Simulation summary

When the reaction N (adatom) + Ge (top layer) → N (top layer) + Ge (adatom) (an adatom's exchange into the top layer) on clean Ge(001)-(2×1) (2.56 nm² simulation cell) is calculated with HSE06-D3(BJ)//r2SCAN+rVV10 (remark: not checked against measurements; its electronic state is in doubt), the reaction energy is 0.09 eV and the reaction energy (to the product, at the best site found) is -0.13 eV.

We ran rev-vdW-DF2 on the elementary step NH2NH* + * → NH2* + NH* on Ru(0001) (remark: not checked against measurements) and found that its reaction energy (each species adsorbed separately) is -1.60 eV.